First-principles data

orthorhombic Rb2WSe4 [Pnma] by r2SCAN -> optical permittivity ε_opt 4.68